Computed values

compound, symmetry, theory, surface energy per unit area [J/m2]
Er2RhSi3 (1 1 2), #70, r2SCAN+rVV10, 1.64
Ge2Ir (0 0 1), #10, r2SCAN, 1.06
FeLuO3 orthoferrite (1 2 1), -, r2SCAN+U, 1.35
Hf2NNaS2 (0001), #164, r2SCAN, 0.76